Simulation summary

Task: estimate the PET-MAD-S 1.6 (machine-learned potential) result for GaAl3O6 in R3 (+1.5% biaxial strain in the (11-20) plane).
Answer: strain energy 5.598 meV/atom and half-trace of the in-plane stress tensor (compression negative) 6.647 GPa

Task: estimate the PET-OMAD-S (machine-learned potential) result for β-Ga2O3 in C2/m (-2% biaxial strain in the (100) plane).
Answer: strain energy 6.324 meV/atom and half-trace of the in-plane stress tensor (compression negative) -4.834 GPa

Task: estimate the PET-OMat-S (machine-learned potential) result for ordered W0.75Mo0.25O3 in #25 (biaxially strained by -1.5% in the (001) plane).
Answer: strain energy 9.019 meV/atom and half-trace of the in-plane stress tensor (compression negative) -6.754 GPa

Q: What does PET-OMAD-S+D3(BJ) (machine-learned potential) give for ordered W0.5Mo0.5Se2 in #187 (+2.25% (0001) biaxial strain, out-of-plane dimension fixed)?
A: The strain energy is 14.75 meV/atom and the half-trace of the in-plane stress tensor (compression negative) is 5.336 GPa.